Computed values

DFT (r2SCAN) run on Sc3Ga2Ge3 (I4cm), (310) surface finished: surface energy σ = 1.0 J/m²
DFT (r2SCAN) run on tetragonal Ga4Ti2Zr (I4/mmm) finished: atomic volume = 17 Å3/atom
DFT (r2SCAN) run on hexagonal Ni8LaSrB2 (P6/mmm), (11-20) surface plane, spin-unpolarized finished: work function Φ = 3.6 eV
DFT (r2SCAN) run on Fe7Al (I4/mmm) (remark: 29% if the elements aren't told apart) finished: surface area fraction of the dominant form on the equilibrium crystal shape = 18 %